The (10-10) surface of Nb2PtAl3 in P63/mmc (13.5 Å film) was studied in GGA-PBEsol, where its work function equals 4.02 eV.
Within r2SCAN meta-GGA, SrNi2Ge(11-20) surface in R-3m (6.1 Å thick film) is found to have a work function of 3.34 eV.
Y3Al(3 1 1) surface in Pm-3m (8.5 Å thick film) was studied in HSE12s, where its work function equals 3.14 eV.
Within GGA-PBEsol, Zr2Co2Sn(1 0 1) surface in P4/mbm (11.9 Å thick film) is found to have a work function of 3.70 eV.
The (001) surface of ScNbGe in P4/nmm (7.4 Å film) was studied in SCAN+rVV10, where its work function equals 2.59 eV.
Ta8Ru(1 1 0) surface in I4/mmm (20.7 Å thick film) was studied in r2SCAN meta-GGA, where its work function equals 4.88 eV.
ZrTiTe3(0 1 0) surface in P21/m (9.5 Å thick film) was studied in GGA-PBEsol, where its work function equals 4.52 eV.
IrNi3B2(1 1 0) surface in C2/m (10.1 Å thick film) was studied in r²SCAN+rVV10, where its work function equals 5.16 eV.
Within r2SCAN meta-GGA, LaAuGe(11-20) surface in P-6m2 (11.0 Å thick film) is found to have a work function of 3.74 eV.
ordered CaIrGa0.5Al0.5(0 0 1) surface in C2/c (8.3 Å thick film) was studied in SG4, where its work function equals 3.44 eV.
Within PBEsol+SOC, Sc2RuCo(1 1 0) surface in P4/mmm (4.4 Å thick film) is found to have a work function of 3.61 eV.
Within AM05, the (110) surface of HfCrRuAl in F-43m (11.0 Å film) is found to have a work function of 4.05 eV.
Within PBEsol+D3(BJ), Mg2LaZn4(1 0 0) surface in I4/mmm (10.4 Å thick film) is found to have a work function of 4.12 eV.
Sc3PdGa2(1 0 1) surface in P4/mmm (9.4 Å thick film) was studied in HSE06 hybrid DFT, where its work function equals 3.59 eV.
Within HSE06 hybrid DFT, NiAs-type CoS(10-10) surface in P63/mmc (14.3 Å thick film) is found to have a work function of 5.17 eV. In the lab, CoS (P63/mmc) shows a work function of 4.21 eV (powder, UPS).
Within GGA-PBEsol, BaCuAlSi2(1 0 0) surface in I-4m2 (8.7 Å thick film) is found to have a work function of 3.40 eV.